DFT results

When the point defect Ge_Al in AgAlSiO4 [I-4] (1 in 5) is calculated with HSE06, the calculated largest energy gap near the Fermi level is 3.635 eV and the calculated electronic gap between occupied and empty levels is 0.000 eV.

We ran HSE06 on a neutral In vacancy in CaInO2Cl [C2/m] (30-atom cell, from the pure elements) (remark: doubtful: it includes the strain energy of another functional's geometry) and found that its ΔEf is 8.67 eV.

When a (11-20)-oriented surface of mercury bismuth arsenide (HgBiAs) [R3m] (10.0 Å film) is calculated with optB86b-vdW, the calculated energy gap is 0.47 eV.

When rubidium actinium osmium oxide (Rb2AcOsO6) [Fm-3m] is calculated with r2SCAN+SOC, the DOS near EF (about ±0.4 eV) is 0.429 states/eV per atom.

We ran r2SCAN+SOC on the point defect Re_Mo (next to 8 W) in TaW3Mo4 intermetallic [Pmmm] (1 in 16) and found that its DOS near EF (about ±0.4 eV) is 0.429 states/eV per atom.

When Mn3Rh2Pt intermetallic [P-3m1] is calculated with PBEsol, the formation energy from the elements is -0.13 eV atom⁻¹.

We ran PBEsol on Ca4Zn2N2BiSb [I4/mmm] and found that its bulk modulus B0 is 68 GPa.

We ran rVV10 on an ultrathin sheet of ZrSnS2Se2 [Pmn2_1] (3 layers) (remark: doubtful) and found that its CBM depth below vacuum is 6.18 eV.

We ran HSE06 on As substituting for Ge (site 4 of 5) in Ge5C [P-3m1] (1 in 40) (remark: doubtful: the cell isn't fully relaxed) and found that its calculated electronic gap between occupied and empty levels is 0.000 eV.

We ran r2SCAN on TlCdCrCl6 [P312] and found that its magnetic moment is 0.33 μB/atom.

When the point defect Si_Ga (14-fold site) in Ru3PtGa4 intermetallic [R-3m] (1 in 16) is calculated with r2SCAN+SOC (remark: doubtful: it includes the strain energy of another functional's geometry), the energy of substitution is -0.52 eV.

We ran r2SCAN on a (001) film of AuAgIn (about 9 Å thick, with Cu for the outermost Au) (remark: doubtful) and found that its vacuum work function is 4.28 eV.

We ran r2SCAN+rVV10 on Bi substituting for W in WPt2 [Immm] (1 in 9) and found that its energy of substitution is 2.49 eV.

When the point defect P_C (next to 4 Si) in GeSi5C2 [P3m1] (1 in 8) is calculated with GFN1-xTB (tight binding), the DOS near EF (about ±0.4 eV) is 0.206 states/eV per atom.

We ran HLE16 on the (010) surface of Ag2Se [Pnma] (9.6 Å film) and found that its CBM depth below vacuum is 5.33 eV.

We ran PBEsol on Cd substituting for Ag (site 3 of 3) in Ag3Cu [P4/nmm] (1 in 24) and found that its energy of substitution is -0.25 eV.

When Sr2LaRh4Sb3 [P-4m2] is calculated with r2SCAN, the DOS near EF (about ±0.4 eV) is 0.609 states/eV per atom.

We ran HSE06 on the point defect Mn_Fe in BaFe2B2O7 [R32] (1 in 6) (remark: not the ground state) and found that its calculated largest energy gap near the Fermi level is 3.520 eV, its calculated electronic gap between occupied and empty levels is 3.520 eV, its net μ_spin per cell is 29 μB and its largest on-site spin moment is 4.180 μB.

When CaZn7O8 [P3m1] is calculated with PBEsol, the formation energy from the elements is -1.65 eV atom⁻¹.

We ran HISS on Y4Co4InGa intermetallic [P4/m] (remark: doubtful: it relaxed to a cell whose proportions differ from the given one's by over 8%) and found that its calculated energy gap is 0.00 eV.

When the point defect Pb_W in body-centered cubic tungsten (1 in 54) is calculated with PBEsol (remark: doubtful), the energy of substitution is 2.92 eV.

We ran r2SCAN on Zr substituting for Ti in Ta5Ti2C7 [R-3m] (16.7% Zr) and found that its DOS near EF (about ±0.4 eV) is 0.281 states/eV per atom.

When the point defect Ti_Ca in CaMgY2Au4 intermetallic [R-3m] (1 in 4) is calculated with HSE06, the DOS near EF (about ±0.4 eV) is 0.438 states/eV per atom.

We ran r2SCAN on the point defect K_Sr in strontium iridium nickel oxide (Sr2IrNiO6) [I4/m] (1 in 8) (remark: doubtful) and found that its net μ_spin per cell is 19 μB.

We ran MACE-MPA-0 (machine-learned potential) on a (11-20)-oriented surface of Pb2SnSSe2 [P-3m1] (8.5 Å film) and found that its γ_surf is 0.18 J m⁻².

When Ru4Au5 intermetallic [I4/mmm] is calculated with TM (remark: doubtful: it includes the strain energy of another functional's geometry), the formation energy from the elements is 0.31 eV atom⁻¹.

We ran TM on Sb substituting for Si in a sheet of SiTe2 (1 in 8) (remark: doubtful) and found that its vacuum work function is 4.80 eV.

When the point defect Mn_Mo in WMoSn intermetallic [I4/mmm] (1 in 10) is calculated with WC, the DOS near EF (about ±0.4 eV) is 0.436 states/eV per atom.

We ran PBEsol+D3(BJ) on an ultrathin sheet of boron monoselenide (BSe) [R3m] (4 layers) and found that its CBM effective mass is 0.30 m_0.

We ran r2SCANh on AlBiTaNbO8 [P2] and found that its median photon energy of the optical transitions is 8.005 eV.

We ran HISS on BaWN3 [P1] and found that its calculated largest energy gap near the Fermi level is 2.310 eV and its calculated electronic gap between occupied and empty levels is 2.310 eV.

We ran r2SCAN+D3(BJ) on an ultrathin sheet of tantalum triselenide (TaSe3) [P2_1/m] (1 layer) and found that its vacuum work function is 5.18 eV.